DFT results

[r²SCAN] Ba₂LaCu₅S₆ (space group C2/m): energy above the convex hull = 5 meV atom⁻¹, atomization energy per atom = 4.53 eV per atom, mass per unit volume = 5.25 g/cc
[r²SCAN] LiMgPdSn-type MnCoNiAl: shear modulus = 112 GPa, elastic modulus = 279 GPa, Poisson ratio (ν) = 0.25, mass per unit volume = 7.04 g/cc, bulk modulus under hydrostatic loading = 182 GPa, universal elastic anisotropy index = 0.81
[r2SCAN+rVV10] Rb₂NbSe₂S (space group C2/m): m_e* (14° from [101]) = 0.99 m₀, electron m* (∥ b) = 2.5 m₀, m_e* (9° from [10−1]) = 2.6 m₀
[r2SCAN+rVV10] TcF6 (space group Pnma): magnetic polarization J = 0.13 T
[r²SCAN] Na3Tl(TeO3)2 (space group P-3): electron effective mass = 1.10 m₀
[r²SCAN] Y₃Pt₂Ga₉ (space group Immm): real permittivity ε′ at 633 nm = 3.7, imaginary permittivity ε″ at 633 nm = 25
[r²SCAN] Ca5Pd2Si (space group I4/mcm): shear modulus = 20.6 GPa, elastic modulus = 53.1 GPa, Poisson ratio (ν) = 0.29, mass per unit volume = 3.48 g/cc, bulk modulus under hydrostatic loading = 41.9 GPa, universal elastic anisotropy index = 0.31
[r²SCAN] PdRh₂Te₄ (space group C2/m): bulk modulus = 80 GPa
[r²SCAN] B2 RhGa (space group Pm-3m) (remark: metallic, and in good metals electrons carry most of the heat): κ_el at room temperature from the Wiedemann–Franz relation = 60 W/m·K, Pugh ratio (K/G) = 2.73, longitudinal sound velocity = 5.44 km s⁻¹, transverse sound velocity = 2.70 km s⁻¹, Debye-averaged speed of sound = 3.03 km s⁻¹, Debye temperature = 378 K, theoretical minimum κ_L = 1.1 W/m·K
[r²SCAN] Sr₃CaRu₂O₉ (space group P2₁/c): elastic constant C11 = 210 GPa, elastic constant C12 = 103 GPa, elastic constant C13 = 98.4 GPa, elastic constant C22 = 211 GPa, elastic constant C23 = 92.4 GPa, elastic constant C33 = 237 GPa
[r²SCAN] Ca₃Cu₄ (space group Cmcm): elastic constant C44 = 20.7 GPa, elastic constant C55 = 31.4 GPa, elastic constant C66 = 21.3 GPa
[r²SCAN] Y2AsSe (space group I41/amd): L* value = 50, CIE 1976 a* coordinate = -10, b* = -12, CIE 1976 a,b chroma = 16
[r²SCAN] Ba₃ZnIn₂ (space group Cmmm): mean atomic volume = 37.1 Å^3/atom
[r²SCAN] Ca₅AuSi₂ (space group I4/mcm): mean Bader effective charge Q_B of Ca = 1.29 e, mean Bader effective charge Q_B of Au = -2.58 e, mean Bader effective charge Q_B of Si = -1.93 e
[r²SCAN] BaAgSn (space group P6₃/mmc): wavelength of the dip in R(λ) = 440 nm, reflectance at the local minimum of the reflection spectrum = 13 %
[r2SCAN+rVV10] YAgP₂S₆ (space group P-31c): ∂E_g/∂p = -55.6 meV/GPa, calculated band gap volume deformation potential = 1.32 eV, calculated slope of the minimum direct gap vs. ln(V/V_0) = 0.95 eV, bulk modulus under hydrostatic loading = 23.7 GPa